initially bare Pt(111), after adsorbing 5.0 I per nm² (0.80 nm² cell) was studied in r²SCAN+rVV10 (remark: r2SCAN+rVV10's magnetism here may be an artefact), where its mean net atomic charge (Bader) before modification, surface Pt that gains 1 added I neighbours equals -0.05 e, its average Bader charge on surface Pt atoms with 1 added I, after surface modification equals -0.03 e, its mean d(Pt–Pt) of intact back bonds, pre-modification, surface Pt receiving 1 added I equals 2.782 Å and its mean bond distance from surface Pt carrying 1 added I to its back-bonded Pt neighbors, intact bonds, after modification equals 2.781 Å.
H migration by the interstitial mechanism in ScAl (Pm-3m) (no tunneling, under 1 bar of H2, as if the solution stayed dilute and no compound formed) was studied in r²SCAN + harmonic transition-state theory (remark: not checked against measurements), where its log₁₀ of the permeability Φ (atoms m⁻¹ s⁻¹) at 100 °C equals 12.6, its log₁₀ of the permeability Φ (atoms m⁻¹ s⁻¹) at 400 °C equals 15.7 and its log₁₀ of the permeability Φ (atoms m⁻¹ s⁻¹) at 800 °C equals 17.2.
Within DD-RSH-CAM, a substitutional zinc impurity at the boron site in Al7 B1 N8 (Cm) (ordered alloy) (remark: a lower state may be missing; this method missed its lab check on levels) is found to have a ZPL energy for electron capture by the 0 charge state of 4.80 eV, a lattice relaxation energy for electron capture by the 0 charge state of 0.86 eV, a mean phonon energy of the q → q − 1 electron-capture transition with q = 0 of 72 meV, a lower bound on the Huang–Rhys factor S for electron capture in charge state 0 of 11.9, a classical electron capture barrier for charge state 0 of 4.53 eV and a luminescence band maximum for radiative capture of an electron by the defect with charge 0 of 3.94 eV.
(Mg, Ta)-codoped w-AlN with Mg on 16.7% and Ta on 8.33% of cation sites (fully relaxed, single Al36Mg8Ta4N48 SQS) was studied in r²SCAN+rVV10, where its effective coordination number of N equals 3.9 and its average length of bonds to N equals 1.917 Å.
the hcp Ru(0001) / 7.2 F atoms per nm² / CsCl-type RuAl(110) junction (listed bottom to top, 15:8 surface-cell match, strain ≤ 2%, close-packed rows parallel) was studied in LDA + Landauer transport (remark: the same calculation in r2SCAN missed its lab check on sharp joins of pure metals; an idealized interface; its magnetic state is unsure; a lower structure may exist), where its area-normalized resistance equals 1.87 fΩ m², its average reflection probability R for electrons incident from the lower Ru side equals 76.2 %, its average electron reflection probability on incidence from the upper RuAl equals 71.0 % and its ballistic Landauer conductance per unit area equals 0.3947 ×10¹⁵ S/m².
Within HSE06, a near-interface C dangling bond backed by three Si, Al2O3 on 4H-SiC(0001) (at a depth of 1.0 Å in 4H-SiC, measured from interface 2 between its C face (000-1) and Al2O3) (remark: one site in one model; one charge is only metastable; this method failed its lab check) is found to have a position of the +1/0 charge transition level relative to the valence-band maximum of 4H-SiC of -0.20 eV.
Within r²SCAN, a vacancy on O's site in beta-Ga2O3 (threefold-coordinated O site (two tetrahedral Ga neighbors), +2 charge state) (remark: a lower structure may have been missed; this charge state may not be the stable one) is found to have a shortest vacancy–Ga distance of 2.16 Å and a vacancy–Ga distance (2nd to 3rd nearest Ga atoms) of 2.63 Å.
The reaction HfCp(NMe2)3 → C11H22HfN3* + H* (by C-H scission; HfCp(NMe2)3 = (cyclopentadienyl)tris(dimethylamido)hafnium) at a full inhibitor layer of butylamine (bound by BuNH2 → C4H10N* + ½ H2; 6.1 per nm²), less one molecule per cell, on clean (110) facet of W (10 Pa gas pressure, 1.48 nm² cell) was studied in transition-state theory on rev-vdW-DF2//r²SCAN+rVV10 (remark: not checked against measurements; from a constrained structure, not a true saddle; the final products' energy is unknown; the inhibitors move aside, over an unknown barrier; with estimated vibrations), where its log10 of net reaction events per site per second at 150 °C, disregarding competing reactions equals -68.1, its log10 of net reaction events per site per second at 250 °C, disregarding competing reactions equals -56.5 and its log10 of net reaction events per site per second at 350 °C, disregarding competing reactions equals -48.5.